Crystal & Symmetry & Case & Functional & Result & experiment \\
\hline
KLaSn2O6 & P4/mmm & +1% biaxial strain in the (001) plane & r²SCAN & a 4.095 Å; lattice parameter c 8.118 Å; calculated density 6.238 g/cm^3; mean NN distance 2.193 Å; shortest O–X distance (X in the first shell) 2.001 Å; distance from O to its farthest first-shell neighbor 2.067 Å & - \\
potassium fluoride (KF) & Fm-3m & +3.6% equibiaxial strain in (111) & GGA-PBE & calculated smallest direct gap 5.697 eV & unstrained KF (rocksalt, Fm-3m): band gap = 10.7 eV \\